Calculations on the As(Ti) defect in cubic perovskite SrTiO3 with DD-RSH-CAM (remark: this charge state isn't settled) yield a minimum As–O interatomic distance in charge state +1 of 1.84 Å, an off-centre displacement of the As atom at charge +1 of 0.00 Å, a minimum As–O interatomic distance in charge state -1 of 1.82 Å and an off-centre displacement of the As atom at charge -1 of 0.29 Å.